Computed values

We ran DFT-HSE06 on NbMnCoGa [F-43m] (remark: doubtful: it includes the strain energy of another functional's geometry) and found that its energy of formation is 0.14 eV/atom.